First-principles data

## tetragonal ordered Ge<sub>0.5</sub>Si<sub>2.5</sub>N<sub>4</sub> (I-4), (001) in-plane biaxial strain of +1%
GFN1-xTB (tight binding) results
mean atomic volume: 10.8 Å3/atom

## hexagonal C2 Ru1 Ta3 (P6<sub>3</sub>/mmc)
PBE results
mean atomic volume: 13.0 Å3/atom

## Sr2HfPbO6 (Pmm2)
PBEsol results
volumetric mass density: 7.516 g/cm3
mean nearest-neighbour (NN) spacing: 2.166 Å
a: 4.141 Å
lattice parameter b: 8.305 Å
lattice parameter c: 4.220 Å
mean Pb-site bond distance (CN = 6): 2.114 Å

## Cl2 Co1, sheet
PBEsol results
remark: doubtful: the cells may be in different spin or electronic states, so their differences needn't come from the stated change
mean nearest-neighbour (NN) spacing: 2.381 Å
thickness between the outermost atoms: 2.692 Å
a: 3.403 Å
mean Co-site bond distance (CN = 6): 2.381 Å

## trigonal Al1 Au2 Bi1 O4 (P-3m1)
r2SCAN results
mean atomic volume: 14.0 Å3/atom

## cubic BaZrO<sub>3</sub> (Pm-3m), +2% biaxial strain parallel to (111), zero out-of-plane strain
HSE06@PBE results
calculated E<sub>g</sub> (direct): 5.035 eV
observed: unstrained BaZrO3 (cubic perovskite, Pm-3m): smallest direct gap = 5.3 eV (Γ-Γ)

## rhombohedral B1 Ga1 Sb2 (R3m)
PBEsol results
heat of formation: 0.29 eV atom⁻¹

## CdHgSe2 (P-4m2), -0.5% biaxial strain in the (001) plane
PBEsol results
out-of-plane strain ε<sub>⊥</sub> for the (001) orientation: 0.746 %

## Ta4BC (I422)
PBEsol results
calculated E<sub>gap</sub>: 0.00 eV

## orthorhombic O5 Ta2 (Cmmm), under uniaxial strain of -0.8% in the [100] direction
r2SCAN results
hole effective mass (harmonic mean over directions): 2.125 mₑ
strain energy per atom: 0.790 meV/atom
uniaxial stress (tension positive): -2.147 GPa

## trigonal Ga2 Pt1 Zn1 (P-3m1)
PBEsol results
near-Fermi-level density of states (DOS, window half-width ≈ 0.2 eV): 0.461 states/eV per atom
Fermi-surface average of v<sub>F</sub>: 8.266 10⁵ m/s

## trigonal Ge1 Si5 (P3m1), 2 GPa
GFN1-xTB (tight binding) results
mean atomic volume: 21.8 Å3/atom